TlAgScCl6 (C2, monoclinic)
functional: r2SCAN+rVV10
chlorine 3p occupation number per atom: 5.4
centroid of the occupied Cl 3p PDOS (E_VBM = 0): -2.29 eV

TiP4O12 (Pbcn, orthorhombic)
functional: r2SCAN
titanium 3d occupation number per atom: 1.9
centroid of the occupied Ti 3d PDOS (E_VBM = 0): -4.04 eV
phosphorus 3p occupation number per atom: 1.1
centroid of the occupied P 3p PDOS (E_VBM = 0): -5.74 eV
oxygen 2p occupation number per atom: 5.0
centroid of the occupied O 2p PDOS (E_VBM = 0): -3.02 eV

Ti6NiC4 (Cmcm, orthorhombic)
functional: r2SCAN
titanium 3d occupation number per atom: 2.8
occupied Ti 3d band centre relative to EF: -2.50 eV
nickel 3d occupation number per atom: 8.8
occupied Ni 3d band centre relative to EF: -2.47 eV
carbon 2p occupation number per atom: 3.4
occupied C 2p band centre relative to EF: -3.16 eV

Cs2RbPu3F12 (R-3m, rhombohedral)
functional: r2SCAN+U
plutonium 5f occupation number per atom: 5.2
centroid of the occupied Pu 5f PDOS (E_VBM = 0): -0.60 eV
fluorine 2p occupation number per atom: 5.6
centroid of the occupied F 2p PDOS (E_VBM = 0): -5.32 eV